Computed values

Q: What does r2SCAN on r2SCAN+rVV10 geometries give for an N atom (in C2H6NZr; bonded to 2 C and Zr) of the adsorbed product of the step O-H* + (O)2Zr(NMe2)2* → (O)3Zr(NMe2)* + HNMe2 (earlier: Zr(NMe2)4 binds at O-H and loses NMe2 as HNMe2, then the grafted group loses NMe2 as HNMe2 to another O-H) on amorphous SiO2 with 4.1 OH per nm² (coverage 0.69 per nm²) (remark: one small patch, and a learned potential made the glass; the surface is metastable, as it has a lower form; the product may have lower forms)?
A: The Bader atomic charge q(N) in the electronic ground state is -1.28 e, the Q_Bader of N (final state, incl. core-hole charge) is -1.20 e and the ΔN_Bader of the adsorbate (core-hole state minus ground state, overestimates charge transfer) is 0.25.